Calculated properties

SnGe2C (R3m), +2% biaxial strain in (0001), no Poisson relaxation / DFT (PBEsol) / theoretical band gap 0.00 eV
VInSbF6 (P3) / PBEsol+DMFT / theoretical band gap 3.42 eV
ordered In0.25Ga0.75Sb (I-42m) / PBE0 / theoretical band gap 1.06 eV [measured: In0.25Ga0.75Sb (alloy, F-43m): band gap 0.5 eV (polycrystal, 300 K, electrical and optical)]
ordered ZnSi0.75Ge0.25N2 (P1), at a pressure of 3 GPa / hybrid DFT (HSE06) / theoretical band gap 4.68 eV
ordered Ge0.5Si0.5O2 (Cmmm) / LDA+U / theoretical band gap 3.23 eV
MnSnF6 (Fm-3m) / r2SCAN+SOC (remark: not the ground state) / theoretical band gap 2.16 eV
Ti6PtAl (Pm-3) / optPBE-vdW / theoretical band gap 0.00 eV
Hf2ZrTe4SSe (Cm) / HSEsol / theoretical band gap 0.00 eV
Ti3VC2As2 (P3m1), constrained to the Ti3VC2Sb2 lattice / hybrid DFT (HSE06) / theoretical band gap 0.00 eV
Cd2Hg2SeS2Te (Pm), +2% uniaxial strain along [010] / SCAN / theoretical band gap 0.00 eV
SrCa5As3At3 (Cm), at 6 GPa / hybrid DFT (HSE06) / theoretical band gap 1.91 eV
HfTi2 (P6/mmm) / hybrid DFT (HSE06) / theoretical band gap 0.00 eV
In5SnSb3Te (P1), -1.2% uniaxial deformation along [010] / r2SCAN+SOC / theoretical band gap 0.00 eV
K2SrIn (P4/mmm) / hybrid DFT (HSE06) / theoretical band gap 0.00 eV
ScIrGa2 (Cmcm), at a pressure of 6 GPa / DFT (PBEsol) / theoretical band gap 0.00 eV
SrHfN2 (P4/nmm) / DFT (r2SCAN) / theoretical band gap 1.97 eV